DFT results

GaSe(0001) (P63/mmc) on top of InGaSb2(112) [zincblende (110)] by r²SCAN+rVV10 -> ideal work of separation 0.188 J/m², minimum distance across the interface d_min 3.75 Å, interface dipole (ID) -0.0449 eV
MoO3(100) on top of LaSeF(10-10) by r²SCAN+rVV10 -> ideal work of separation 0.407 J/m², minimum distance across the interface d_min 2.49 Å, interface dipole (ID) 1.65 eV
SiC(111)B (F-43m) on top of AlGaN2(010) [wurtzite (10-10)] by r²SCAN+rVV10 -> ideal work of separation 3.23 J/m², minimum distance across the interface d_min 1.62 Å
ZnF2(110) on top of Si(110) by r²SCAN+rVV10 -> ideal work of separation 1.43 J/m², minimum distance across the interface d_min 1.71 Å, interface dipole (ID) 0.434 eV
Cr3C2(001) on top of SrSnO3(001), lattice match 2 by r²SCAN+rVV10 (remark: this method failed a lab check: work of separation) -> ideal work of separation 3.05 J/m²
Ba3Nb2O8(01-15) on top of CrN(100) by r²SCAN+rVV10 -> ideal work of separation 1.26 J/m², minimum distance across the interface d_min 2.01 Å, interface dipole (ID) -0.793 eV
Co2AlSi2(01-11) on top of MgO(100) by r²SCAN+rVV10 (remark: this method failed a lab check: work of separation) -> ideal work of separation 0.965 J/m²
P-6m2 MoP(10-11) on Pmc21 AlGaN2(010) [wurtzite (10-10)], fit 2 by r²SCAN+rVV10 (remark: this method failed a lab check: work of separation) -> ideal work of separation 2.00 J/m²
LaOBr(001) on top of rhombohedral InSe(0001) by r²SCAN+rVV10 -> ideal work of separation 0.182 J/m², minimum distance across the interface d_min 3.58 Å, interface dipole (ID) -0.0105 eV
R-3c LaCuO3(11-20) on I41md NbP(103), fit 2 by r²SCAN+rVV10 -> ideal work of separation 2.60 J/m², minimum distance across the interface d_min 1.60 Å, V_CPD 0.987 eV
Fm-3m TiN(100) on Fm-3m K2O(111) by r²SCAN+rVV10 (remark: this method failed a lab check: work of separation) -> ideal work of separation 0.324 J/m²
Na2S(111) on top of cubic PbTiO3(100) by r²SCAN+rVV10 -> ideal work of separation 1.04 J/m², minimum distance across the interface d_min 2.31 Å, interface dipole (ID) -1.30 eV
P-3m1 PtSe2(0001) on Pmc21 InGaN2(010) [wurtzite (10-10)] by r²SCAN+rVV10 (remark: this method failed a lab check: work of separation) -> ideal work of separation 0.664 J/m²
TiO2(110) (P42/mnm) on top of InVO4(010) by r²SCAN+rVV10 -> ideal work of separation 0.617 J/m², minimum distance across the interface d_min 2.06 Å, interface dipole (ID) 0.298 eV
NaCl(100) on top of TlI(111) by r²SCAN+rVV10 -> ideal work of separation 0.208 J/m², minimum distance across the interface d_min 3.30 Å, interface dipole (ID) -0.0974 eV
Ag(100) on top of TiH2(101) by r²SCAN+rVV10 -> ideal work of separation 1.62 J/m², minimum distance across the interface d_min 1.95 Å, V_CPD 0.142 eV
cubic CdSe(110) on top of SnSe(010) (Cmcm), lattice match 2 by r²SCAN+rVV10 -> ideal work of separation 0.311 J/m², minimum distance across the interface d_min 2.88 Å, interface dipole (ID) 0.392 eV
HfSi(110) on top of NaCl(100) by r²SCAN+rVV10 (remark: this method failed a lab check: work of separation) -> ideal work of separation 0.528 J/m²
Fm-3m ZrO2(110) on Pa-3 MgSe2(110) by r²SCAN+rVV10 -> ideal work of separation 1.33 J/m², minimum distance across the interface d_min 1.88 Å, interface dipole (ID) -1.80 eV
hexagonal NbN(10-12) on top of MgO(100), lattice match 2 by r²SCAN+rVV10 (remark: this method failed a lab check: work of separation) -> ideal work of separation 1.80 J/m²
PbTe(100) on top of TeO2(101) by r²SCAN+rVV10 -> ideal work of separation 0.494 J/m², minimum distance across the interface d_min 2.50 Å, interface dipole (ID) 0.0266 eV
cubic CdSe(100) on top of Cu2CdSiTe4(001) by r²SCAN+rVV10 -> ideal work of separation 0.861 J/m², minimum distance across the interface d_min 2.40 Å, interface dipole (ID) 0.547 eV
CoB(001) on top of TiO2(110) (P42/mnm) by r²SCAN+rVV10 (remark: this method failed a lab check: work of separation) -> ideal work of separation 1.29 J/m²
Bi2Te3(0001) on top of Ag5SbS4(010) by r²SCAN+rVV10 -> ideal work of separation 0.249 J/m², minimum distance across the interface d_min 3.40 Å, interface dipole (ID) -0.282 eV
LiF(100) on top of Cs2O(10-14), lattice match 2 by r²SCAN+rVV10 -> ideal work of separation 0.427 J/m², minimum distance across the interface d_min 1.92 Å, interface dipole (ID) 1.77 eV
Nb3Pt(100) on top of MgSiN2(010) by r²SCAN+rVV10 (remark: this method failed a lab check: work of separation) -> ideal work of separation 3.03 J/m²
VN(100) on top of Ag(100) by r²SCAN+rVV10 -> ideal work of separation 1.50 J/m², minimum distance across the interface d_min 2.38 Å, V_CPD -0.527 eV
W(110)–Ti2N(111) (anti-rutile type) interface by r²SCAN+rVV10 -> ideal work of separation 3.93 J/m², work of adhesion (capped at twice the metal surface energy) 3.93 J/m², θc 89.7 deg, equilibrium interfacial distance d0 2.06 Å
MgB2(0001) on top of MoB(001), lattice match 2 by r²SCAN+rVV10 -> ideal work of separation 4.83 J/m², minimum distance across the interface d_min 1.73 Å, V_CPD 1.37 eV
Ti2AlC(0001) on top of MgO2H2(0001) by r²SCAN+rVV10 (remark: this method failed a lab check: work of separation) -> ideal work of separation 3.15 J/m²
P63/mmc Tc(10-10) on P63mc BeO(10-10) by r²SCAN+rVV10 (remark: this method failed a lab check: work of separation) -> ideal work of separation 2.03 J/m²
F-43m CdTe(111)A on Pnma BaI2(001), fit 2 by r²SCAN+rVV10 -> ideal work of separation 0.318 J/m², minimum distance across the interface d_min 2.98 Å, interface dipole (ID) 0.175 eV